Calculated properties

an extra O atom in amorphous Cu50Zr50, mean over cells, without zero-point energy by RPBE on rescaled r2SCAN geometries (remark: not checked against measurements; a site's energy may be too low, if the glass itself settled; a most stable site has a host atom moved to another place, and a lower one may have been missed; for H in metallic glasses such barriers are mostly above the measured ones; a learned potential made the glass) -> activation energy of diffusion 1.58 eV
fluorinated bixbyite In$_{2}$O$_{3}$(111) with 3.4 F/nm², reaction In(PEt3)* + 3 F* → In vacancy + InF3(PEt3)(g) at a top In atom (originally bonded to 3 O and 3 F), surface area of 1.78 nm² per cell by HSE06-D3(BJ)//r2SCAN+rVV10 (remark: not checked against measurements; a state may be metastable) -> desorption energy of the etch product 5.66 eV
single H trapped at an O vacancy in amorphous In–Ta–O with an In:Ta cation ratio of 5:1, average over sites, Fermi energy at the conduction band bottom, with respect to ½O$_{2}$ and ½H$_{2}$ by HISS (remark: a learned potential made the glass; not checked against measurements; single trapped electrons weren't searched, and may be lower in hybrids; at some sites another trap is over 1 eV lower) -> formation energy (charge -1) 4.64 eV
5.9 HCl nm⁻² on initially bare Si(111) with the (2×2) adatom–rest-atom reconstruction, surface area of 1.53 nm² per cell by RPBE//r2SCAN+rVV10 (remark: a rebuilt layer, which a real surface needn't reach; r2SCAN+rVV10 missed its lab check on level shifts) -> shift of the vacuum level from the unmodified surface (against the potential deep in the slab) 0.39 eV
SiH$_{2}$I$_{2}$(ads) → SiHI$_{2}$(ads) + H(ads) on CoSi$_{2}$(111) (Si termination, Co precoverage 5.4 nm⁻²), in-plane cell area 1.12 nm² by r2SCAN+rVV10//rev-vdW-DF2 (remark: the same calculation in rev-vdW-DF2 missed its lab check on clean surfaces' barriers; may include the slab's own magnetism; no saddle was found on the path) -> energy of the proposed path's top above the separately adsorbed products 0.85 eV, energy of the proposed path's top relative to the gas-phase reactant -2.83 eV
α-cristobalite SiO2(101) with 4.9 single silanols per nm², band of the antisymmetric deformation of CH3 bonded to Al (8 modes per cell) at the reacting site after the step O-SiMe3* + Al2Me6 → O-Al2Me5* + SiMe4 (earlier: SiMe3(NMe2) binds at O-H and loses NMe2 as HNMe2), 1.6 nm² cell by r2SCAN+rVV10 (remark: not checked against measurements; the product may have lower forms) -> infrared intensity (per cell, field normal to the surface) 7.0 km/mol
alpha-gallium(III) nitride, point defect Ce$_{Ga}$, defect charge of +1 by r2SCAN meta-GGA -> on-site force constant of Ce (softest direction) 16.0 eV/Å², on-site force constant of Ce (intermediate direction) 18.8 eV/Å², on-site force constant of Ce (stiffest direction) 18.8 eV/Å²
BePd$_{3}$ (Cmcm) by DFT (PBEsol) (remark: not checked against measurements) -> electron-phonon coupling constant λ 0.150, transport electron-phonon coupling constant λ_tr (along a) 0.137, transport electron-phonon coupling constant λ_tr (along b) 0.151, transport electron-phonon coupling constant λ_tr (along c) 0.160, logarithmic average phonon energy ω_log 14.3 meV
gaseous Ir(OAc)2, name: bis(acetato)iridium by G0W0@ωB97X-D3(BJ)//ωB97X-D3(BJ) (remark: not checked against measurements) -> binding energy of occupied level 7 (counted from the highest, with levels of like energy grouped) 9.5 eV, binding energy of occupied level 8 (counted from the highest, with levels of like energy grouped) 11.4 eV, binding energy of occupied level 9 (counted from the highest, with levels of like energy grouped) 11.8 eV, binding energy of occupied level 10 (counted from the highest, with levels of like energy grouped) 12.0 eV, binding energy of occupied level 11 (counted from the highest, with levels of like energy grouped) 12.3 eV, binding energy of occupied level 12 (counted from the highest, with levels of like energy grouped) 12.6 eV
cubic boron nitride, point defect C$_{B}$, charge -1, Cs symmetry, atom: the defect's C, with 3 N and 1 B as neighbours by PBEsol at r2SCAN's lattice -> single-atom (Einstein) wavenumber (stiffest axis, with all other atoms held) 1009 cm-1
HI(a) → H(a) + I(a) on the Rh(111) surface predosed with chlorine to a coverage of 7.0 atoms/nm², in-plane cell area 1.01 nm² by optB88-vdW//rev-vdW-DF2 (remark: not checked against measurements; an adsorbed state may be short-lived) -> reaction energy (each species adsorbed separately) -0.85 eV
AlN(10$\bar{1}$0) with OH and H coadsorbed one per site on all first-layer Al and N atoms respectively, band of the O-H stretch of OH bonded to Al (one mode per cell) at the reacting site after the step O-H* + HfCl4 → O-HfCl3* + HCl, in-plane cell area of 0.9 nm² by DFT (PBEsol) (remark: the product may have lower forms) -> mean length of the stretching bonds 0.971 Å
GaAs (110) surface, bare before adsorption, with 13.3 × 10¹⁴ Cl atoms/cm² adsorbed, removal of one surface atom as GaCl3(g), surface area of 1.35 nm² per cell by r2SCAN+rVV10 (remark: not checked against measurements; a rebuilt layer, which a real surface needn't reach; an upper bound) -> removal energy (at the easiest site found, with any ligands taken from the surface) 0.93 eV
gas-phase conversion of AlHF$_{2}$ to AlH$_{2}$F via protonolysis by H$_{2}$ with release of HF by ωB97X-D3(BJ) -> Al-H distance (new bond in the first product) 1.58 Å, Al-H Mayer bond order (new bond in the first product) 0.96, Hirshfeld charge on the Al in the first product 0.61 e, H-F distance (new bond in the second product) 0.93 Å, H-F Mayer bond order (new bond in the second product) 0.97
hydroxylated ($\bar{1}$11) face of monoclinic-phase HfO$_{2}$ bearing 2.3 terminal and 2.3 bridging OH groups per square nanometer, N atom (in C10H24N3W; bonded to C and W) of the adsorbed product of the step O-H* + W(NtBu)2(NMe2)2 → O-W(NtBu)2(NMe2)* + HNMe2, surface coverage 0.76 nm⁻² by r2SCAN+rVV10 (remark: the product may have lower forms) -> bond length N-C 1.44 Å, bond length N-W 1.75 Å, height above the adsorbate-free surface's top heavy atom 2.4 Å
HfZrO4 (P-1), In on Hf's site, an ordered alloy by r2SCAN meta-GGA (remark: this charge state isn't settled) -> Bader charge of the In atom (defect charge +3) 2.04 e